Computed values

compound, symmetry, functional, result
Y₂AgIn, P4/mmm, r2SCAN, 5p orbital population per In atom (occupied states) 2.4; centre of gravity of the occupied In 5p states with respect to the Fermi energy -2.02 eV
Ca3In, P63/mmc, r2SCAN, 5s orbital population per In atom (occupied states) 1.7; centre of gravity of the occupied In 5s states with respect to the Fermi energy -4.91 eV; 5p orbital population per In atom (occupied states) 3.9; centre of gravity of the occupied In 5p states with respect to the Fermi energy -0.88 eV
double perovskite Sr₂InReO₆, -, r2SCAN, 5s orbital population per In atom (occupied states) 0.5; occupied In 5s band centre relative to the VBM -7.93 eV; 5p orbital population per In atom (occupied states) 0.7; occupied In 5p band centre relative to the VBM -5.88 eV; 5d orbital population per Re atom (occupied states) 4.3; occupied Re 5d band centre relative to the VBM -4.94 eV
ZrRhGe, Pnma, r2SCAN, 4p orbital population per Ge atom (occupied states) 3.0; centre of gravity of the occupied Ge 4p states with respect to the Fermi energy -3.50 eV
CaLa₂Rh₄Ga₃, P4̄m2, r2SCAN, 4s orbital population per Ga atom (occupied states) 1.2; centre of gravity of the occupied Ga 4s states with respect to the Fermi energy -6.80 eV; 4p orbital population per Ga atom (occupied states) 2.1; centre of gravity of the occupied Ga 4p states with respect to the Fermi energy -2.66 eV
Er₂Mo₃O₁₀(SeO₃)₂·H₂O, P2₁/m, r2SCAN, 5d orbital population per Er atom (occupied states) 1.1; occupied Er 5d band centre relative to the VBM -3.91 eV; 4d orbital population per Mo atom (occupied states) 3.3; occupied Mo 4d band centre relative to the VBM -5.04 eV; 1s orbital population per H atom (occupied states) 0.4; occupied H 1s band centre relative to the VBM -7.13 eV
VFe₂Ir, P4/mmm, r2SCAN, 3d orbital population per V atom (occupied states) 3.9; centre of gravity of the occupied V 3d states with respect to the Fermi energy -2.36 eV; 3d orbital population per Fe atom (occupied states) 6.7; centre of gravity of the occupied Fe 3d states with respect to the Fermi energy -2.84 eV; 5d orbital population per Ir atom (occupied states) 8.1; centre of gravity of the occupied Ir 5d states with respect to the Fermi energy -3.47 eV
La₄Co₂In₅, P2/m, r2SCAN, 5d orbital population per La atom (occupied states) 2.3; centre of gravity of the occupied La 5d states with respect to the Fermi energy -1.89 eV; 4f orbital population per La atom (occupied states) 0.2; centre of gravity of the occupied La 4f states with respect to the Fermi energy -1.16 eV; 3d orbital population per Co atom (occupied states) 7.8; centre of gravity of the occupied Co 3d states with respect to the Fermi energy -1.94 eV